ZnAlON (space group Pmc21) was studied in r²SCAN, where its mean polar LO phonon energy equals 76 meV.

Within r2SCAN+U, CuNiAuO4 (space group Imma) is found to have an average second-order on-site IFC of Cu atoms of 95 N/m, an average second-order on-site IFC of Ni atoms of 212 N/m, an average second-order on-site IFC of Au atoms of 547 N/m and an average second-order on-site IFC of O atoms of 164 N/m.

Within r²SCAN, NdHO (space group P4/nmm) (at 300 K) is found to have a lattice contribution to the thermal conductivity parallel to a of 15 W m⁻¹ K⁻¹, a LTC along the b-axis of 15 W m⁻¹ K⁻¹ and a lattice thermal conductivity κl in the c direction of 13 W m⁻¹ K⁻¹.

Within r2SCAN+U, MgMnO2 (space group R-3m) (300 K) is found to have a lattice contribution to the thermal conductivity along a within one grain of size 100 nm of 11 W m⁻¹ K⁻¹, a lattice thermal conductivity along the b axis within a single 100 nm grain of 11 W m⁻¹ K⁻¹ and a lattice thermal conductivity along the c axis within a single 100 nm grain of 7.0 W m⁻¹ K⁻¹.

2H-molybdenum sulfide selenide was studied in r2SCAN with spin–orbit coupling (remark: The undoped crystal's own electrons and holes change the coefficient by 10 μV/K or more up to 10¹⁸ per cm³ at 900 K, and the second set's often at heavier doping and lower temperature too. Those values hang on the gap, and on giving electrons and holes the same relaxation time. r2SCAN usually makes a gap too narrow. HSE06 gives these bands a gap of 1.35 eV), where its relaxation-time-normalized electrical conductivity of the undoped crystal parallel to the a axis at 600 K equals 0.0010 ×10¹⁸ per Ω m s, its relaxation-time-normalized electrical conductivity of the undoped crystal parallel to the a axis at 900 K equals 0.041 ×10¹⁸ per Ω m s, its ratio of c-axis electrical conductivity to relaxation time at 600 K without doping equals 0.00088 ×10¹⁸ per Ω m s and its ratio of c-axis electrical conductivity to relaxation time at 900 K without doping equals 0.033 ×10¹⁸ per Ω m s.

Within r²SCAN, β-molybdenum monoboride (600 K) (remark: metallic, and in good metals electrons carry most of the heat; by r2SCAN, their part is 58 W/(m K) at 300 K; the lattice part leaves out scattering by electrons, so may be too high) is found to have a lattice thermal conductivity (kL) of 22 W m⁻¹ K⁻¹, a κL (isotopically pure) of 33 W m⁻¹ K⁻¹, a lattice thermal conductivity at a grain size of 100 nm of 15 W m⁻¹ K⁻¹, a thermal diffusivity α (lattice only) of 5.8 mm²/s, a heat capacity at constant volume (Cv) of 3.69 MJ/(m³ K) and a heat-capacity-weighted anharmonic linewidth-to-frequency ratio in percent of 0.91.

Holes in CsBeF3 (space group Pnma) was studied in r2SCAN with spin–orbit coupling (remark: The holes are so heavy that they may hop rather than move in bands, which the calculation assumes), where its thermopower at 900 K for a doping level of 1e+18 cm⁻³ equals 888 uV/K, its thermopower at 900 K for a doping level of 1e+19 cm⁻³ equals 690 uV/K, its thermopower at 900 K for a doping level of 1e+20 cm⁻³ equals 492 uV/K and its thermopower at 900 K for a doping level of 1e+21 cm⁻³ equals 294 uV/K.

Within r2SCAN+rVV10 and r2SCAN, K2AgBi (space group Cmcm) is found to have a frequency ω of the strongest infrared-active mode of 73 1/cm, an intensity of the strongest infrared line of 72.9 km/mol, a sum of IR intensities of 274 km/mol and an ωLO,max of 175 1/cm.